PBEsol run on Co5Ge2Si3 (P4/mmm), at 6 GPa finished: calculated band gap = 0.00 eV
SevenNet-l3i5 (machine-learned potential) run on Co4NiGe10 (I4/mmm) finished: elastic constant C44 = 24.66 GPa, Poisson's ratio (Hill average) = 0.414, longitudinal speed of sound in a polycrystal = 4.354 km/s, transverse speed of sound in a polycrystal = 1.667 km/s, elastic Debye temperature = 229.1 K
PET-OMAD-S (machine-learned potential) run on AlCa2Sb (Amm2) finished: volume = 27.7 Å³/atom
PBE run on InTlClBr (P4mm), -1% [001] uniaxial strain finished: volume = 31.3 Å³/atom